Computed values

## diamond (Fd-3m structure) in which silicon substitutes for 3.12% of the carbon atoms (5.5×10²¹ impurities per cubic centimeter), regular array of uncharged dopant atoms, r2SCAN-optimized cell of the undoped host, site point group -43m
r2SCAN results
remark: not checked against measurements
⟨d_NN⟩ around Si: 1.718 angstrom
distance of Si from the ideal lattice position: 0.00 angstrom
average first-nearest-neighbor (1NN) distance at the host site prior to substitution: 1.541 angstrom

## InAlP2 (P-4m2) with Si on 3.12% of the In sites (3.4×10²⁰ cm⁻³), ordered alloy, periodic array of neutral dopants, at the undoped r2SCAN lattice, site symmetry -42m
r2SCAN results
remark: not checked against measurements
⟨d_NN⟩ around Si: 2.318 angstrom
distance of Si from the ideal lattice position: 0.00 angstrom
average first-nearest-neighbor (1NN) distance at the host site prior to substitution: 2.538 angstrom

## silicon-doped anatase TiO2 (I41/amd), 6.25% Ti-site substitution, 1.8×10²¹ cm⁻³, regular array of uncharged dopant atoms, r2SCAN-optimized cell of the undoped host, site point group -42m
r2SCAN results
remark: not checked against measurements
⟨d_NN⟩ around Si: 1.818 angstrom
min. NN distance of Si: 1.777 angstrom
longest Si nearest-neighbor bond length: 1.839 angstrom
distance of Si from the ideal lattice position: 0.00 angstrom
average first-nearest-neighbor (1NN) distance at the host site prior to substitution: 1.951 angstrom